Computed values

Crystal  Method  Remark  Result
amorphous Sb₄₃Se₅₇  r2SCAN+rVV10  a learned potential made the glass  density (d) 5.302 g/cm3; E-modulus 20.6 GPa; mean coordination number 2.60; mean bond length ⟨d⟩ 2.669 Å; ΔE_form -0.176 eV atom⁻¹
amorphous Zr₅₅Ni₂₅P₁₁Ti₉  r2SCAN meta-GGA  a learned potential made the glass  density (d) 6.639 g/cm3; mean coordination number 12.0; mean bond length ⟨d⟩ 2.954 Å; ΔE_form -0.453 eV atom⁻¹